AM05 run on cubic ordered ScAl0.5In0.5 [Fm-3m] finished: N(E) within ~0.2 eV of E_F = 0.501 states/eV per atom, mean carrier speed at the Fermi energy = 2.778 10⁵ m/s, polycrystalline shear modulus in the Voigt-Reuss-Hill approximation = 30.44 GPa, E_VRH = 80.63 GPa, C11 = 84.23 GPa, C12 = 72.76 GPa
PET-OMat-S (machine-learned potential) run on tetragonal YPd5Te [P4/mmm] finished: B_0 = 114 GPa
r2SCAN run on rhombohedral BeMg2Zn2Te5 [R3m] finished: formation energy per atom = -0.70 eV atom⁻¹
r2SCAN run on wolframite-type scandium orthotantalate [P2/c], -3% [010] uniaxial strain finished: lowest zone-center optical phonon frequency (negative if imaginary) = 115.9 cm-1, mean clamped-ion dielectric constant = 4.691, direction-averaged n(0) = 2.166
N12 run on orthorhombic ordered MgP0.5As1.5 [Cmc21] (remark: without LO-TO splitting) finished: ω_max(Γ) = 404 cm-1
PBEsol run on orthorhombic Pd2GeSb [Pmc21] (remark: without LO-TO splitting) finished: ω_max(Γ) = 207 cm-1
DD-RSH-CAM run on tetragonal ordered MgSn0.5Si0.5N2 [I-42m], at 4 gigapascals finished: calculated E_g = 3.53 eV
PBE0 run on CdMnTe2 [Pmm2] (remark: not the ground state) finished: largest on-site spin moment = 4.692 Bohr magnetons
r2SCAN run on hexagonal Ru2Ni [P-62m] finished: phonon-limited basal-plane resistivity at 300 K = 28.98 μΩ-cm, phonon-limited resistivity along the c axis at 300 K = 21.17 μΩ-cm, electron-phonon coupling parameter = 0.545, mean free path of electrons at 300 K = 3.033 nm
SOGGA run on monoclinic Hf2ZrSe5Te [Cm] (remark: doubtful: it includes the strain energy of another functional's geometry) finished: formation energy per atom = -1.21 eV atom⁻¹
LDA run on hexagonal Sc3Pd2Ga3Si [P-62m] finished: formation energy per atom = -0.79 eV atom⁻¹
PBEsol run on SrGa2Se2Te2 [Cccm] (remark: doubtful) finished: static dielectric constant ε_0 = 13.0
LDA run on LaIrPt [Imma], on the lattice of LaIrNi finished: N(E) within ~0.2 eV of E_F = 0.595 states/eV per atom
GW (G₀W₀@PBE) run on hexagonal LiClF2 [P63/mmc] finished: calculated E_g (direct) = 5.651 eV
vdW-DF2 run on tetragonal VPtAl2 [P4/mmm] finished: N(E) within ~0.2 eV of E_F = 0.708 states/eV per atom, mean carrier speed at the Fermi energy = 3.205 10⁵ m/s, directionally averaged bare plasma frequency = 4.018 eV, basal-plane Drude plasma energy ħω_p = 4.201 eV, Drude plasma frequency for light polarized along c = 3.624 eV, mean ρ_0 × λ over crystal directions = 12.14 10⁻¹⁶ Ω m²
HSE06 run on orthorhombic Pd2B [Pnnm], (100) biaxial strain, ε = -3.6% finished: lowest zone-center optical phonon frequency (negative if imaginary) = 85.73 cm-1
DD-r2SCANH run on rhombohedral ordered Mg0.5Cd0.5S0.5Te0.5 [R3m], +2% (0001) biaxial strain, out-of-plane dimension fixed finished: calculated E_g = 2.09 eV
PBEsol run on cubic AuBC4N4 [P-43m] (remark: doubtful: two programs disagree under PBEsol) finished: lowest zone-center optical phonon frequency (negative if imaginary) = -44.56 cm-1
HSE06 run on orthorhombic Y2Ir2Cu [Immm], in the unit cell of Y2Ir2Ag finished: calculated E_g = 0.00 eV
r2SCAN+D3(BJ) run on tetragonal Ca4BiTe2Br [I4/mmm] finished: mean clamped-ion dielectric constant = 6.469, direction-averaged n(0) = 2.543
PET-OMat-S (machine-learned potential) run on rhombohedral ZnPb4S2Te3 [R3m] (remark: without LO-TO splitting) finished: ω_max(Γ) = 259 cm-1
HSE06 run on trigonal Zr2CN4 [P-3m1] finished: calculated E_g = 3.05 eV
PBEsol run on monoclinic BaGaH5 [P21] finished: lowest zone-center optical phonon frequency (negative if imaginary) = -55.30 cm-1, mean clamped-ion dielectric constant = 4.403, direction-averaged n(0) = 2.098
PET-MAD-S 1.6 (machine-learned potential) run on tetragonal Ca2LaInN [P4/mmm] finished: C44 = 42.95 GPa, Poisson's ratio ν_H in the Hill approximation = 0.234, longitudinal acoustic velocity (polycrystalline average) = 4.888 km s⁻¹, isotropic aggregate V_S = 2.881 km s⁻¹, elastic Debye temperature θ_D = 326.2 K